Q: What does DFT-PBEsol give for a sheet of Pb₃ICl₅?
A: The hole conductivity effective mass (directional harmonic mean) is 2.066 m_0.